Calculated properties

Crystal  Case  Method  Remark  Fermi level above the amorphous InGaZnO4 VBM at which charge states 0 and -1 have equal formation energy [eV]
C_O-H complex near the a-SiO2/a-InGaZnO4 interface  in the amorphous InGaZnO4, 2.5 Å away from interface 2  HSE06  one site in one model; a metastable level; includes a wider rearrangement of the stack; its depth differs with its charge; this method missed its lab check  1.50